DFT results

We ran r²SCAN+D3(BJ) on SiCl3 [C2/m] and found that its unit-cell parameter a is 6.193 Å, its b lattice parameter is 10.72 Å, its c-axis length is 7.184 Å, its theoretical density is 1.974 g/cm3, its mean nearest-neighbour (NN) spacing is 2.030 Å and its angle between the a and c axes of the conventional cell is 108.5 degrees.